{"formula": "MgZnAs₄", "sg": "F222", "xc": "DD-r2SCANH with spin-orbit coupling", "excess of the least direct gap over the band gap by DD-r2SCANH [eV]": 0.00}